First-principles data

Compound & System & Method & Remark & Binding energy (positive if they attract) (Lu_Hf(-1) + F_i(0) → Lu_Hf–F_i(-1)) [eV] \\
\hline
monoclinic HfO$_{2}$ & F–Lu defect pair (F$_{i}$–Lu$_{Hf}$) & r2SCAN meta-GGA & the host may rearrange around Lu_Hf–F_i(-1); Lu_Hf–F_i can rearrange into a lower defect; the host may rearrange around F_i(0); F_i can rearrange into a lower defect & 0.46 \\